Computed values

hybrid DFT (HSE06) gives PdCuGe24Si32P6 (P1, no. 1) a theoretical energy band gap of 0.30 eV.
DFT (r2SCAN) predicts that antiperovskite Ti3InN(100) surface (remark: on the Ti2N side of (100), with the saddle 0.03 eV below the gas) has a ΔE‡_diss from NH3(g) (r²SCAN) of 0.00 eV.